NaNiRuO4 [P2/c] was studied in r2SCAN+U, where its theoretical density equals 4.83 g/cc and its decomposition energy (negative if stable) equals 38 meV atom⁻¹. Cs2HfO3 [Cmcm] was studied in r2SCAN+rVV10, where its theoretical density equals 5.44 g/cc, its decomposition energy (negative if stable) equals 109 meV atom⁻¹ and its cohesive energy per atom equals 5.45 eV atom⁻¹.